Q: What does HSEsol give for the (11-20) surface of Pb2SnS2Se (P3m1) (6.4 Å film)?
A: The VBM depth below vacuum is 4.7 eV.

Q: What does rev-vdW-DF2 give for a two-dimensional crystal of ordered InTe₀.₅Se₀.₅ (P6₃mc, hexagonal) (1L) (remark: doubtful)?
A: The VBM depth below vacuum is 5.5 eV.